r²SCANh run on Ac2SiI2 in P-3m1, +2% biaxial strain in the (0001) plane, other dimensions held finished: computed lowest direct band-gap energy E_dir = 1.080 eV
rVV10 run on C₁₀H₄Br₄N₂ in #9, at 2 GPa finished: lowest q = 0 optical phonon frequency ν_opt (minus sign if imaginary) = 41.27 cm^-1